Calculated properties

[r2SCAN] HgCdSSe in Pmm2: arithmetic mean of the Voigt and Reuss shear moduli = 14.76 GPa, Young's modulus E in the Hill approximation = 40.66 GPa, ν_H = 0.377, polycrystalline longitudinal sound velocity = 3.418 km/s, transverse elastic wave velocity in the polycrystal = 1.519 km/s
[rVV10] Br5 Ca1 Cl1 Re1 in No. 1 (remark: not the ground state; doubtful): m_e* = 1.54 m_0
[r2SCAN] TaSn3S5TeSe2 in Pm (remark: doubtful: it includes the strain energy of another functional's geometry): mixing energy relative to TaSn₃S₅Se₃ and TaSn₃S₅Te₃ in the Pm structure = 6.705 meV per atom
[vdW-DF3-opt2] Si3C in P-4m2, +1.6% biaxial strain in the (001) plane, other dimensions held: DOS within ~0.2 eV of E_F = 0.094 states/eV per atom, energy difference ΔE with respect to the unstrained lattice = 6.195 meV per atom, mean in-plane normal stress in the tension-positive convention = 4.218 GPa
[SCAN+rVV10] Cl1 I2 Rh1 in No. 12: formation energy from the elements = -0.72 eV atom⁻¹
[MACE-MPA-0 (machine-learned potential)] Ge1 Mo1 O8 Y2 in No. 82 (remark: doubtful: the cell is unstable against strain in DFT): C11 = 241.7 GPa, C12 = 137.6 GPa, C13 = 90.99 GPa, C33 = 214.4 GPa, C44 = 37.70 GPa
[PET-OMat-S (machine-learned potential)] Ba2 Mg2 O1 Sb2 in No. 194: lowest q = 0 optical phonon frequency ν_opt (minus sign if imaginary) = 36.64 cm-1, lattice thermal conductivity at room temperature, averaged over x, y and z = 2.549 W/(m·K), phonon thermal conductivity perpendicular to the c-axis at room temperature = 2.737 W/(m·K), phonon thermal conductivity along the c-axis at room temperature = 2.174 W/(m·K), κ_l,avg (300 K, no isotope scattering) = 2.578 W/(m·K)
[r2SCAN] TiTaMoAl in F-43m (remark: doubtful): mean Fermi speed = 2.297 10⁵ m/s
[PBEsol] Ag1 S2 Sb1 in No. 62 (remark: without LO-TO splitting): highest-frequency Γ mode without LO–TO splitting = 327 cm-1
[HSE06] Fe1 Mn2 Pd1 in No. 25, at 4 GPa (remark: doubtful: the cells may be in different spin or electronic states, so their differences needn't come from the stated change): lowest q = 0 optical phonon frequency ν_opt (minus sign if imaginary) = -160.5 cm-1
[LDA] RbKBaSrBr6 in R3 (remark: doubtful: it relaxed to a cell whose proportions differ from the given one's by over 8%): cell volume per atom = 35.7 Å3/atom
[HSE06] Nb2 Se7 Sr2 in No. 36: calculated E_g (direct) = 0.373 eV
[LDA] C1 Pb4 Si3 in No. 156: K_0 = 62 GPa
[PBEsol] Mg3 Se1 Te2 in No. 71 (remark: doubtful): m_e* = 0.23 m_0
[r²SCANh] As2 Mg3 P1 Rb1 Zn1 in No. 25: calculated bandgap = 2.02 eV
[HSE06] Ag1 Au2 S4 Ti1 Tl1 in No. 111: calculated bandgap = 1.93 eV
[r2SCAN] Ag1 Au2 Mn1 S4 in No. 121: calculated bandgap = 0.00 eV
[r2SCAN] Rh5 W3 in No. 38, at 6 GPa: DOS within ~0.2 eV of E_F = 0.748 states/eV per atom
[rVV10] Bi2 Te5 in No. 12: cell length a = 14.77 Å, cell length b = 4.394 Å, lattice constant c = 9.812 Å, theoretical density = 6.824 g/cm3, mean nearest-neighbour distance = 3.032 Å, β (conventional cell) = 126.2 deg
[PET-MAD-S 1.6 (machine-learned potential)] TiV2Si2C5 in P3m1, on the lattice of TiNb2Si2C5: lowest q = 0 optical phonon frequency ν_opt (minus sign if imaginary) = 105.3 cm-1
[PET-OMat-S (machine-learned potential)] As1 Bi2 N1 in No. 123: C44 = 23.08 GPa, ν_H = 0.307, polycrystalline longitudinal sound velocity = 3.882 km/s, transverse elastic wave velocity in the polycrystal = 2.050 km/s, Debye temperature from elastic constants = 241.2 K
[PBEsol] LiBrF4 in I-4: Debye temperature from elastic constants = 161.9 K
[r2SCAN] Ga2AlSb3 in I-4m2: calculated bandgap = 0.76 eV
[BEEF-vdW] VRu2Si in P4/mmm: DOS within ~0.2 eV of E_F = 0.750 states/eV per atom, mean Fermi speed = 3.437 10⁵ m/s